Calculated properties

Q: What does r²SCAN give for N at the Σ3 (112)[1-10] symmetric tilt grain boundary in fcc Ir (one solute atom per 0.72 nm²) (remark: not checked against measurements)?
A: The free-surface segregation energy from an interstitial site in bulk Ir (negative if bound) (solute at its most stable site on either fracture surface) is -3.47 eV.